| Formula | Theory | Remark | Result |
|---|---|---|---|
| BN/WSi2N4 vdW heterojunction | r2SCAN+rVV10 with HSE06 band edges | this method failed a lab check: barrier for holes | VBO (WSi2N4 − BN) 1.02 eV |
| LaOI/SbI3 vdW heterojunction | r2SCAN+rVV10 with HSE06 band edges | this method failed a lab check: barrier for holes | VBO (SbI3 − LaOI) 0.535 eV |
| WSeS on WTeS | r2SCAN+rVV10 with HSE06 band edges | this method failed a lab check: barrier for holes | VBO (WTeS − WSeS) -0.123 eV |
| BiITe/InSe vdW heterojunction | r2SCAN+rVV10 with HSE06 band edges | this method failed a lab check: barrier for holes | VBO (InSe − BiITe) -0.656 eV |
| YOI on HfNI | r2SCAN+rVV10 with HSE06 band edges | this method failed a lab check: barrier for holes | VBO (HfNI − YOI) 1.64 eV |
| Ca(OH)2/SiH vdW heterojunction | r2SCAN+rVV10 with HSE06 band edges | this method failed a lab check: barrier for holes | VBO (SiH − Ca(OH)2) 0.540 eV |
| PtSe2/InSe vdW heterojunction | r2SCAN+rVV10 with HSE06 band edges | this method failed a lab check: barrier for holes | VBO (InSe − PtSe2) -0.606 eV |
| BN/antimonene vdW heterojunction | r2SCAN+rVV10 with HSE06 band edges | this method failed a lab check: barrier for holes | VBO (antimonene − BN) 1.91 eV |
| ZrSeS/WS2 vdW heterojunction | r2SCAN+rVV10 with HSE06 band edges | this method failed a lab check: barrier for holes | VBO (WS2 − ZrSeS) 0.358 eV |
| Sb2Te2Se/WS2 vdW heterojunction | r2SCAN+rVV10 with HSE06 band edges | this method failed a lab check: barrier for holes | VBO (WS2 − Sb2Te2Se) -0.639 eV |
| phosphorene/PtTe2 vdW heterojunction | r2SCAN+rVV10 with HSE06 band edges | this method failed a lab check: barrier for holes | VBO (PtTe2 − phosphorene) 0.730 eV |
| BN/SnSe vdW heterojunction | r2SCAN+rVV10 with HSE06 band edges | this method failed a lab check: barrier for holes | VBO (SnSe − BN) 2.10 eV |
| CdPSe3/SnSe2 vdW heterojunction | r2SCAN+rVV10 with HSE06 band edges | this method failed a lab check: barrier for holes | VBO (SnSe2 − CdPSe3) -0.262 eV |
| MoSeS/ZrSe2 vdW heterojunction | r2SCAN+rVV10 with HSE06 band edges | this method failed a lab check: barrier for holes | VBO (ZrSe2 − MoSeS) 0.319 eV |
| WSSe on TiNBr | r2SCAN+rVV10 with HSE06 band edges | unreliable, as it has next to no gap; this method failed a lab check: barrier for holes | VBO (TiNBr − WSSe) -1.38 eV |
| MgI2/ZrNI vdW heterojunction | r2SCAN+rVV10 with HSE06 band edges | this method failed a lab check: barrier for holes | VBO (ZrNI − MgI2) 1.39 eV |
| WSi2N4/ZnPS3 vdW heterojunction | r2SCAN+rVV10 with HSE06 band edges | this method failed a lab check: barrier for holes | VBO (ZnPS3 − WSi2N4) -1.08 eV |
| ZrNCl/GeI2 vdW heterojunction | r2SCAN+rVV10 with HSE06 band edges | this method failed a lab check: barrier for holes | VBO (GeI2 − ZrNCl) 1.17 eV |
| GaS/In2Se3-oct vdW heterojunction | r2SCAN+rVV10 with HSE06 band edges | this method failed a lab check: barrier for holes | VBO (In2Se3-oct − GaS) -0.00457 eV |
| SnO on phosphorene | r2SCAN+rVV10 with HSE06 band edges | this method failed a lab check: barrier for holes | VBO (phosphorene − SnO) 0.803 eV |
| MgI2/GeH vdW heterojunction | r2SCAN+rVV10 with HSE06 band edges | this method failed a lab check: barrier for holes | VBO (GeH − MgI2) 1.63 eV |
| BiOCl/PbFI vdW heterojunction | r2SCAN+rVV10 with HSE06 band edges | this method failed a lab check: barrier for holes | VBO (PbFI − BiOCl) 1.25 eV |
| WSe2/SnSe vdW heterojunction | r2SCAN+rVV10 with HSE06 band edges | this method failed a lab check: barrier for holes | VBO (SnSe − WSe2) 0.556 eV |
| PtSe2/SnS2 vdW heterojunction | r2SCAN+rVV10 with HSE06 band edges | this method failed a lab check: barrier for holes | VBO (SnS2 − PtSe2) -1.53 eV |